Computed values

Within r²SCAN, TiTa$_2$Si$_2$ [No. 127] is found to have an electronic density of states near the Fermi level (within about 0.2 eV) of 0.250 states/eV per atom.